Simulation summary

* MnFe2Si [Fm-3m]: PET-OMat-S (machine-learned potential) formation energy -0.36 eV per atom
* NbSiC2 [Pmc21]: r²SCAN formation energy -0.02 eV per atom
* Hf4ZnSn [P4/mmm], 1/1 superlattice: vdW-DF3-opt1 formation energy -0.20 eV per atom
* Ba3Sr3Sn2O2 [R-3m], 1/1 superlattice: BEEF-vdW formation energy -1.51 eV per atom
* Zr2HfTiSi4 [P21], 2/2 superlattice: rev-vdW-DF2 (remark: doubtful: it includes the strain energy of another functional's geometry) formation energy -0.85 eV per atom
* ordered Hf0.5Zr0.5Nb [Cmm2]: HSE06 formation energy 0.13 eV per atom
* Sc4ZrTiO2 [P-3m1], 2/2 superlattice: SevenNet-l3i5 (machine-learned potential) (remark: doubtful: it relaxed to a cell whose proportions differ from the given one's by over 8%) formation energy -1.24 eV per atom
* Cu5Pt5InPb [Pmm2], 2/2 superlattice: HSE06 (remark: doubtful: it includes the strain energy of another functional's geometry) formation energy -0.18 eV per atom
* Ti2Cu5Ni5 [Pmma], 2/2 superlattice: GGA-PBEsol formation energy -0.19 eV per atom
* Mg2C [Fm-3m]: LDA formation energy 0.20 eV per atom
* YLuLa6O2 [Pmma], 2 + 2 superlattice: SevenNet-l3i5 (machine-learned potential) formation energy -1.11 eV per atom
* CsKTlGaPb2 [Pmm2], 1/1 superlattice: AM05 (remark: doubtful: it includes the strain energy of another functional's geometry) formation energy -0.16 eV per atom
* CoPdNi6Ge4 [P4mm], 2/2 superlattice: r²SCAN formation energy -0.24 eV per atom
* TiTaCu [P4/nmm]: SevenNet-l3i5 (machine-learned potential) formation energy -0.08 eV per atom
* Co2PdNi3 [P3m1]: PET-OMat-S (machine-learned potential) formation energy 0.07 eV per atom
* ordered Mo0.5W0.5N2 [P-6m2], 2/2 superlattice: PET-OMAD-S (machine-learned potential) formation energy -0.49 eV per atom